With MACE-MPA-0 (machine-learned potential), we obtain for Pb2TiZrO6 (#123) an E_f of -2.47 eV atom⁻¹.
Calculations on In2Ga4AlAs7 (#44) with PBE yield a calculated energy gap of 0.25 eV.
Calculations on YIn2N3 (Immm) (-0.8% biaxial strain in the (001) plane) with PBE yield a calculated lowest direct band-gap energy E_dir of 0.559 eV.
Calculations on Ti3Mn3InBi (#38) with PBEsol (remark: doubtful) yield a magnetic moment per atom of 0.53 μB/atom.
Calculations on rock-salt HfC (Fm-3m) (-3% uniaxial strain along [001]) with PBE (remark: without LO-TO splitting) yield a highest Γ-point phonon frequency of 531 cm-1.
With PBEsol, we obtain for wurtzite InAs (P63mc) (+1% biaxial strain in the (0001) plane, other dimensions held) an average nearest-neighbor distance of 2.649 Å, a min. In–1NN distance of 2.649 Å and a longest In–neighbour distance in the first coordination sphere of 2.650 Å.
Calculations on ordered W0.125Mo0.875N (#156) (+1% biaxial strain in the (0001) plane) with PBEsol yield an electronic DOS in a window of about ±0.4 eV centered on the Fermi energy of 0.390 states/eV per atom, a ΔE vs. the undeformed cell of 3.708 meV atom⁻¹ and an average in-plane stress (σxx + σyy)/2 (tensile > 0) of 6.230 GPa.
Calculations on Ca2TaSnO6 (P4/mmm) (at 2.5 GPa) with PBE yield an electronic DOS in a window of about ±0.2 eV centered on the Fermi energy of 0.401 states/eV per atom.
With LDA, we obtain for Sc3LaN (Pm-3m) an E_f of -0.67 eV atom⁻¹.
Calculations on a sheet of HfZrSnSe6 (on the lattice of HfZrTiSe6) with HSE06 yield an EA of 5.36 eV.
With PBE, we obtain for HfZr3N4 (P4/mmm) (+2.4% biaxial strain in the (001) plane, other dimensions held) an electronic density of states at the Fermi level N(EF) of 0.333 states/eV per atom and an average in-plane stress (σxx + σyy)/2 (tensile > 0) of 13.01 GPa.
With PBEsol, we obtain for LiBi6Se8 (R-3) a calculated energy gap of 0.00 eV.